Computed values

Crystal, System, Theory, Remark, Average length of the stretching bonds [Å]
α-cristobalite SiO2(101) with 4.9 single silanols per nm², "band of the antisymmetric C-H stretch of CH2 bonded to two C (2 modes per cell) at the reacting site after the step O-H* + SiMe3(NC4H8) → O-SiMe2(NC4H8)* + CH4, 1.6 nm² cell", PBEsol, the product may have lower forms, 1.102